DFT results

At the RPBE ΔSCF on r2SCAN+rVV10 geometries level, a surface Ru atom (bonded to O and 9 Ru, and to Cl of the adsorbate; 1.1 Å below the adsorbate-free surface's top heavy atom; one of 4 alike) beside reacted Si2Cl6 (split into Cl4Si2 (on O and Ru) and 2 × Cl (on Ru)) on Ru(0001), with a quarter layer of O in hcp hollows (2×2) (coverage 0.99 per nm²) (remark: its lab check passed, but had no case like this; other products may be lower) shows a core-level Ru 3d5/2 binding energy (from the Fermi level, calibrated to one measured line) of 280.18 eV and a core-level Ru 3d5/2 binding-energy shift (relative to the substrate's own line) of 0.18 eV.
According to r2SCAN ΔSCF on r2SCAN+rVV10 geometries, a surface Ru atom (bonded to 6 Al and 4 Ru, and to Cl of the adsorbate; level with the adsorbate-free surface's top heavy atom; one of 3 alike) beside reacted WCl5 (split into Cl3W (on Al and Ru) and 2 × Cl (on Al and Ru)) on pristine RuAl(110) (adsorbed at an areal density of 1.00/nm²) (remark: its lab check passed, but had no case like this; its calibration, in a metal, may not carry over; other products may be lower) has a core-level Ru 3d5/2 binding energy (from the Fermi level, calibrated to one measured line) of 278.64 eV.
At the PBEsol ΔSCF on r2SCAN+rVV10 geometries level, a Ru atom (in HRu; bonded to H, and to 3 O of the surface) of the adsorbed product of the step O-Ru(C5H5)* + H2 → O-RuH* + CpH (earlier: RuCp2 binds at O-H and loses Cp as CpH) on α-cristobalite SiO2(101) with 4.9 single silanols per nm² (coverage 0.61 per nm²) (remark: its lab check passed, but had no case like this; its calibration, in a metal, may not carry over; the product may have lower forms; about the mean of a spin-split line; less sure for a transition metal in a compound) shows a core-level Ru 3d5/2 binding energy (from the vacuum level of the adsorbate-free surface, calibrated to one measured line) of 286.01 eV.